Simulation summary

Q: What does DFT (PBEsol) give for a thin film exposing the (001) face of MoGe2 (molybdenum digermanide) (about 12 Å thick, with Al for the outermost Ge)?
A: The electronic density of states near the Fermi level (within about 0.2 eV) is 0.773 states/eV per atom.

Task: estimate the DFT (LDA) result for ScPdZnAl (110) [F-43m] (4.5 Å film).
Answer: electronic density of states near the Fermi level (within about 0.2 eV) 0.656 states/eV per atom

Task: estimate the DFT (PBEsol) result for a (110) film of YNbPd (about 9 Å thick, with Ni for the outermost Pd).
Answer: electronic density of states near the Fermi level (within about 0.2 eV) 0.916 states/eV per atom

Task: estimate the PBE+D3(BJ) result for a 2D sheet of SnMoS2Se2 [Cm] (1 layer) (remark: doubtful: the k-mesh, or the interpolation on it, may be too coarse).
Answer: electronic density of states near the Fermi level (within about 0.2 eV) 0.308 states/eV per atom

Task: estimate the DFT (PBEsol) result for rock-salt zirconium nitride (110) [Fm-3m] (8.0 Å film).
Answer: electronic density of states near the Fermi level (within about 0.2 eV) 0.516 states/eV per atom

Task: estimate the DFT (PBE) result for L21 TiCo2Sn (110) (8.6 Å film).
Answer: electronic density of states near the Fermi level (within about 0.2 eV) 0.699 states/eV per atom, spin polarization near E_F 12.00 % and maximum local spin moment 0.858 μ_B

Task: estimate the DFT (PBEsol) result for Au3In (100) [I4/mmm] (8.3 Å film) (remark: doubtful).
Answer: electronic density of states near the Fermi level (within about 0.2 eV) 0.341 states/eV per atom

Q: What does DFT (PBE) give for NiFe (10-10) [R-3m] (5.7 Å film)?
A: The electronic density of states near the Fermi level (within about 0.2 eV) is 1.126 states/eV per atom, the spin polarization near E_F is -71.41 % and the maximum local spin moment is 2.852 μ_B.

Task: estimate the DFT (LDA) result for B1 hafnium nitride (110) (14.5 Å film).
Answer: electronic density of states near the Fermi level (within about 0.2 eV) 0.377 states/eV per atom

Task: estimate the DFT (LDA) result for a 2D sheet of SnGeSe4 [P2/m] (2 layers) (remark: doubtful).
Answer: electronic density of states near the Fermi level (within about 0.2 eV) 0.149 states/eV per atom

Q: What does DFT (PBEsol) give for ScNb [P-6m2]?
A: The electronic density of states near the Fermi level (within about 0.2 eV) is 1.156 states/eV per atom and the Fermi velocity averaged over the Fermi surface is 2.915 10⁵ m/s.

Task: estimate the rev-vdW-DF2 result for a sheet of CrNbS2Se2 [P2/m] (1 layer).
Answer: electronic density of states near the Fermi level (within about 0.2 eV) 0.451 states/eV per atom, spin polarization near E_F 17.93 % and maximum local spin moment 2.390 μ_B

Task: estimate the DFT (PBE) result for the (11-20) surface of Ta2CSe [P-6m2] (7.9 Å film).
Answer: electronic density of states near the Fermi level (within about 0.2 eV) 0.455 states/eV per atom

Task: estimate the DFT (PBEsol) result for RuIr (11-20) [R-3m] (5.4 Å film).
Answer: electronic density of states near the Fermi level (within about 0.2 eV) 1.266 states/eV per atom

Task: estimate the DFT (r2SCAN) result for V2CN [P4/mmm].
Answer: electronic density of states near the Fermi level (within about 0.2 eV) 0.656 states/eV per atom and Fermi velocity averaged over the Fermi surface 4.574 10⁵ m/s

Q: What does BLYP give for Zr2Fe (101) [I4/mcm] (8.3 Å film)?
A: The electronic density of states near the Fermi level (within about 0.2 eV) is 1.248 states/eV per atom.

Task: estimate the DFT (PBE) result for a sheet of HfSeTe [P3m1] (2 layers).
Answer: electronic density of states near the Fermi level (within about 0.2 eV) 0.198 states/eV per atom

Task: estimate the DFT (PBEsol) result for TiGeSi (110) [F222] (6.3 Å film).
Answer: electronic density of states near the Fermi level (within about 0.2 eV) 0.510 states/eV per atom

Q: What does DFT (PBE) give for IrMoO5 (010) [Amm2] (5.9 Å film)?
A: The electronic density of states near the Fermi level (within about 0.2 eV) is 0.410 states/eV per atom.

Task: estimate the DFT (r2SCAN) result for a thin film exposing the (100) face of LiAl3 (about 10 Å thick).
Answer: electronic density of states near the Fermi level (within about 0.2 eV) 0.361 states/eV per atom

Task: estimate the DFT (PBEsol) result for WGeSi (100) [I4mm] (6.5 Å film).
Answer: electronic density of states near the Fermi level (within about 0.2 eV) 0.735 states/eV per atom

Task: estimate the MS2 result for a 2D sheet of 4Ha-niobium diselenide (5 layers).
Answer: electronic density of states near the Fermi level (within about 0.2 eV) 0.838 states/eV per atom

Q: What does DFT (PBE) give for the (110) surface of FeNiZnSn [P4mm] (6.4 Å film)?
A: The electronic density of states near the Fermi level (within about 0.2 eV) is 0.719 states/eV per atom, the spin polarization near E_F is -18.48 % and the maximum local spin moment is 2.604 μ_B.

Task: estimate the DFT (LDA) result for hexagonal close-packed ruthenium.
Answer: electronic density of states near the Fermi level (within about 0.2 eV) 0.804 states/eV per atom and Fermi velocity averaged over the Fermi surface 6.733 10⁵ m/s

Task: estimate the WC result for L10 CoPt (110) [P4/mmm] (9.5 Å film).
Answer: electronic density of states near the Fermi level (within about 0.2 eV) 1.436 states/eV per atom, spin polarization near E_F -69.80 % and maximum local spin moment 2.090 μ_B

Task: estimate the DFT (PBEsol) result for PdAu3 [I4/mmm].
Answer: electronic density of states near the Fermi level (within about 0.2 eV) 0.326 states/eV per atom and Fermi velocity averaged over the Fermi surface 9.147 10⁵ m/s

Q: What does rSCAN give for PdNiGeSi [Pmn21]?
A: The electronic density of states near the Fermi level (within about 0.2 eV) is 0.257 states/eV per atom.

Task: estimate the DFT (LDA) result for a thin film exposing the (110) face of In (indium) (about 15 Å thick).
Answer: electronic density of states near the Fermi level (within about 0.2 eV) 0.449 states/eV per atom

Task: estimate the DFT (r2SCAN) result for a (110)-oriented surface of NiSi2 (nickel disilicide) [Fm-3m] (7.6 Å film).
Answer: electronic density of states near the Fermi level (within about 0.2 eV) 0.240 states/eV per atom

Q: What does DFT (r2SCAN) give for the (10-11) surface of Ni3S2 [R32] (12.2 Å film)?
A: The electronic density of states near the Fermi level (within about 0.2 eV) is 0.519 states/eV per atom.

Task: estimate the DFT (r2SCAN) result for Ta2Nb2C3 (11-20) [R3m] (7.8 Å film).
Answer: electronic density of states near the Fermi level (within about 0.2 eV) 0.567 states/eV per atom

Q: What does DFT (PBE) give for AgCuNiSn (110) [F-43m] (4.4 Å film)?
A: The electronic density of states near the Fermi level (within about 0.2 eV) is 0.634 states/eV per atom.